crystal  system  method  remark  result
the gas-phase reaction Ir(dmap)3 + H2O → Ir(OH)(dmap)2 + Hdmap  dmap: 1-dimethylamino-2-propoxo  transition-state theory on ωB97M-V//PBE0-D3(BJ)  not checked against measurements; the saddle lies below the separated products; the barrier from the reactants' complex may be much higher  decadic logarithm of the rate per molecule (s⁻¹) at T = 200 °C with 100 Pa of the co-reactant 2.2; decadic logarithm of the rate per molecule (s⁻¹) at T = 300 °C with 100 Pa of the co-reactant 2.2; decadic logarithm of the rate per molecule (s⁻¹) at T = 400 °C with 100 Pa of the co-reactant 2.3
SiMe3(OEt) adsorbed on TiN(111), with a full layer of O in the places of the next N, and H on one O in three  coverage 1.08 per nm², intact  vdW-DF2  not checked against measurements; an idealized termination  adsorbate binding energy Eb (more negative = stronger binding) -0.89 eV
SiCl adlayer on the Si-terminated NiSi2 (111) facet  1.15 nm² cell  optB88-vdW//rev-vdW-DF2  not checked against measurements  average formation energy ΔE_form per adsorbed species at 0.9 adsorbates/nm², with gaseous SiH4, HCl and H2 as references -0.86 eV; average formation energy ΔE_form per adsorbed species at 3.5 adsorbates/nm², with gaseous SiH4, HCl and H2 as references -1.16 eV; average formation energy ΔE_form per adsorbed species at 5.2 adsorbates/nm², with gaseous SiH4, HCl and H2 as references -1.19 eV; average formation energy ΔE_form per adsorbed species at 10.4 adsorbates/nm², with gaseous SiH4, HCl and H2 as references -0.85 eV
initially clean W(110) after adsorption of 3.5 O atoms per nm²  reaction H2O(g) → O(surface) + H2(g), 0.85 nm² cell  rev-vdW-DF2//r²SCAN+rVV10  r2SCAN+rVV10 missed its lab check  mean energy change of the reaction on going from zero to this coverage -1.97 eV
reaction AlH(CH3)2* → Al(CH3)2* + H* on Al-terminated θ-CuAl2(001) precovered with 15.7 Al per nm²  1.46 nm² cell  r²SCAN+rVV10//rev-vdW-DF2  this method puts whole depositions too far uphill  energy of reaction with all species adsorbed separately 0.22 eV
bare Ru(0001) surface  reaction Ru(tmm)(CO)3 → Ru(tmm)(CO)2* + CO* (Ru(tmm)(CO)3 = tricarbonyl(trimethylenemethane)ruthenium) at a full inhibitor layer of HCOOH (bound by HCOOH → CHO2* + ½ H2; 7.6 per nm²), 1.57 nm² cell, gas at 10 Pa  transition-state theory on r²SCAN+rVV10  not checked against measurements; the inhibitors move aside, over an unknown barrier; with estimated vibrations  log10 of the net turnover frequency in s⁻¹ at 150 °C, neglecting competing reactions -21.4; log10 of the net turnover frequency in s⁻¹ at 250 °C, neglecting competing reactions -17.5; log10 of the net turnover frequency in s⁻¹ at 350 °C, neglecting competing reactions -14.9
hydrogenated amorphous silicon nitride (SiN:H) with 20% H (modelled as Si44N62H26)  reaction Si-N + H2 → Si-H + H-N of one molecule with one Si-N bond, at one 1.88 Å bond picked for a low transition state, with the attacked Si bonded to 4 N, and the leaving N to 3 Si at angles of 119° and 129° to the bond  rev-vdW-DF2 on r²SCAN+rVV10 geometries  barely checked against measurements; the glass is a bond-switching model; probably about 0.2 eV too low, to judge by coupled cluster on molecules  E_act with respect to the molecule's most favorable state next to the bond 1.10 eV
reaction TaNI* + H* → TaN* + HI* on N-terminated ε-TaN(10-11)  -  harmonic transition-state theory on r²SCAN+rVV10//rev-vdW-DF2  the same calculation in rev-vdW-DF2 missed its lab check on barriers; may include the slab's own magnetism; only an estimate, as no saddle converged  log10 of the forward rate constant in site⁻¹ s⁻¹ at 200 °C and unit coverages -16.2; log10 of the forward rate constant in site⁻¹ s⁻¹ at 300 °C and unit coverages -11.2; log10 of the forward rate constant in site⁻¹ s⁻¹ at 400 °C and unit coverages -7.8; log10 of the reverse rate coefficient in s⁻¹ per surface site at 300 °C, for unit coverages of the reacting species 11.2
H2 on Rh(111) with 4.0 preadsorbed Cl atoms per nm²  1.01 nm² cell  r²SCAN+rVV10//rev-vdW-DF2  the same calculation in rev-vdW-DF2 missed its lab check on clean surfaces; it may split as it lands; the slab's lower magnetic state isn't used  adsorption energy difference from the bare surface (positive if weaker) 0.13 eV
brookite TiO2(100) (Pbca, free-standing slab, 6 cation layers)  indexed on a 9.2 × 5.4 × 5.1 Å cell, with 1 × (3 O replaced by 2 N) on each face per 28 Å² cell  r²SCAN+rVV10  not checked against measurements  avg. bond length (cation layer no. 1 from the surface, top/bottom avg.) 1.905 Å; avg. bond length (cation layer no. 2 from the surface, top/bottom avg.) 2.000 Å; avg. bond length (cation layer no. 3 from the surface, top/bottom avg.) 1.942 Å
non-crystalline SiO2 with 4.1 surface OH groups per square nanometer  reaction [C2H2N3]* + MoO2Cl2 → Cl* + [C2H2N3]MoO2Cl at a full inhibitor layer of 1,2,4-triazole (bound by triazole + OH* → C2H2N3* + H2O; 3.4 per nm²), less one molecule per cell,, 1.45 nm² cell  rev-vdW-DF2//r²SCAN+rVV10  not checked against measurements; one patch of a glass that a learned potential made; the slab has a lower form  ETS − E(separated reactants) 0.11 eV; Ea from the adsorbed state 1.03 eV; ΔE_rxn (separated reactants → separated products) 0.42 eV
Mn_W with adjacent adsorbed H in monolayer 2H-WSe2 without substrate  -  r²SCAN+rVV10  the same atoms are lower as another defect; not checked against measurements  formation energy when neutral (from α-Mn, H2 gas and bcc W) 1.89 eV